First-principles data

According to r2SCAN, ruthenium monoaluminide (RuAl) (Pm3̄m, No. 221) (under a constant hydrostatic tension of 2 GPa, in tension along [111], other stresses relaxed, stress and strain counted from the hydrostatic state) (remark: run without spin, though a magnetic state lies lower at the highest stress) has a distance between the Ru-Al neighbours that the load stretches most (at 12.5% tensile strain) of 2.913 Å.